Calculated properties

Compound & Space group & Method & Result \\
\hline
NiCu5Ge2 & Pbam & DFT (r2SCAN) & permittivity at 633 nm (ε1) -12; permittivity at 633 nm (ε2) 12 \\
Ca4Zn3In & I4/mmm & DFT (r2SCAN) & energy of formation -0.32 eV/atom \\
Sc$_{4}$GaSnO & Cmcm, no. 63 & DFT (r2SCAN) & electrons per atom (filled shells, Sc 3d) 1.7; band centre from the Fermi level (filled shells, Sc 3d) -2.16 eV; electrons per atom (filled shells, Ga 4s) 1.3; band centre from the Fermi level (filled shells, Ga 4s) -6.33 eV; electrons per atom (filled shells, Ga 4p) 2.9; band centre from the Fermi level (filled shells, Ga 4p) -1.68 eV \\
VIrCuGa & F-43m & DFT (r2SCAN) & electrons per atom (filled shells, Ga 4s) 1.2; band centre from the valence band top (filled shells, Ga 4s) -7.99 eV; electrons per atom (filled shells, Ga 4p) 2.7; band centre from the valence band top (filled shells, Ga 4p) -4.16 eV \\